Q: What does B2GP-PLYP-D3(BJ)//ωB97X-D3(BJ) give for the gas-phase dissociation GaBrI → GaBr + I (remark: not checked against measurements)?
A: The ΔE_diss(0 K) is 1.00 eV.

Task: estimate the CCSD(T)//ωB97X-D3(BJ) result for TiF2(NH2) → TiF(NH2) + F (gas phase) (remark: not checked against measurements).
Answer: ΔE_diss(0 K) 6.64 eV

Q: What does PBE0-D3(BJ)//ωB97X-D3(BJ) give for WF5(OH) → WF4(OH) + F (gas phase) (remark: not checked against measurements)?
A: The ΔE_diss(0 K) is 4.71 eV.

Task: estimate the PBE0-D3(BJ)//ωB97X-D3(BJ) result for the gas-phase dissociation IrF(NH2) → IrF + NH2 (remark: not checked against measurements; includes a large, rough spin-orbit shift; a ground state's spin is unsure).
Answer: ΔE_diss(0 K) 3.73 eV

Q: What does r²SCAN-D4//ωB97X-D3(BJ) give for the gas-phase fragmentation of Mn(OAc) into atomic manganese and OAc (remark: not checked against measurements)?
A: The ΔE_diss(0 K) is 3.92 eV.

Q: What does r²SCAN-D4//ωB97X-D3(BJ) give for the gas-phase dissociation VEtCl3 → VEtCl2 + Cl (remark: not checked against measurements)?
A: The ΔE_diss(0 K) is 3.68 eV.

Task: estimate the ωB97M-V//ωB97X-D3(BJ) result for the gas-phase dissociation MeSH → SMe + H (parent molecule: methanethiol) (remark: not checked against measurements).
Answer: ΔE_diss(0 K) 3.66 eV

Q: What does ωB97M-V//ωB97X-D3(BJ) give for CFI2 → CFI + I (gas phase) (remark: not checked against measurements)?
A: The ΔE_diss(0 K) is 1.33 eV.